First-principles data

## ZrTe₂ (zirconium ditelluride), 2D slab, +1.5% biaxial strain in its plane
rSCAN results
theoretical band gap: 0.00 eV

## CsCl-type ScMg
SCAN results
theoretical band gap: 0.00 eV

## RuIr₃O₈ (R-3), -0.8% biaxial strain in the (0001) plane
AM05 results
theoretical band gap: 0.00 eV

## Rb₂SnF₆ (rubidium hexafluorostannate) (P-3m1)
HSE06@PBE results
theoretical band gap: 7.48 eV